Calculated properties

According to HSE06 on r²SCAN geometries, a Zn atom (bonded to 4 O at 1.89 to 2.02 Å) in low-density amorphous structure of InGaZnO4 at 5.53 grams per cubic centimetre (quenched sample no. 7, free of defects) (remark: such values missed their lab check; a learned potential made the glass) has a ⁶⁷Zn quadrupole coupling constant (C_Q) of 30.7 MHz.